Calculated properties

- thermal ALD of Ru on Ru(10-11) from Ru(EtCp)(dmpd), then O3, then H2, doses: 10 Pa for 2 s then 100 Pa for 10 s then 100 Pa for 10 s, with 5 s purges, dmpd: 2,4-dimethylpentadienyl: a mean-field microkinetic model on rev-vdW-DF2 (worse than guessing on published processes) (remark: this model missed its lab check; the model has no sink for the precursor's carbon, so any that stays limits growth; saturation is unsure, as dense layers rebuild the surface; self-limited growth) net Ru growth per cycle at 200 °C 0.68 atoms/nm², net Ru growth per cycle at 300 °C 0.75 atoms/nm², net Ru growth per cycle at 400 °C 0.75 atoms/nm²